First-principles data

According to r2SCAN, niobium copper nitride (Nb3CuN) (Cmcm) has a volume per atom of 14.1 A^3/atom.
According to r2SCAN, intermetallic Sr2Pt3Al8 (P42/nmc) has a volume per atom of 18.7 A^3/atom.